First-principles data

[PBE] W4SSe7 in P3m1, ε_biax = -1.2% in the (0001) plane: me* = 0.47 m_0
[GFN1-xTB (tight binding)] AlGaAs2 in P-4m2, ε_biax = -1.6% in the (001) plane: volume per atom = 22.5 A^3/atom
[PBEsol+D3(BJ)] Al4S3Se3 in P2/m (remark: doubtful): directional harmonic mean hole mass ⟨1/mh*⟩⁻¹ = 0.566 m_0
[r²SCAN] Mo3Sb2 in R-3m, pressurized to 3 GPa: volume change = -2.143 %